* monoclinic Y8CuAg2 in C2/m: r2SCAN Y–Ag nearest-neighbor distance 2.88 Å, Y–Cu nearest-neighbor distance 2.94 Å
* orthorhombic VAl in Pmma: r2SCAN shortest V–V bond length 2.59 Å, shortest Al–Al bond length 2.65 Å
* Sr5Tl3 in I4/mcm: r2SCAN shortest Tl–Tl bond length 3.05 Å, Sr–Tl nearest-neighbor distance 3.46 Å
* monoclinic Cs3Nb2AsSe11 in Cc: r2SCAN+rVV10 Nb–Se nearest-neighbor distance 2.35 Å, shortest Se–Se bond length 2.35 Å, As–Se nearest-neighbor distance 2.39 Å, Cs–Se nearest-neighbor distance 3.45 Å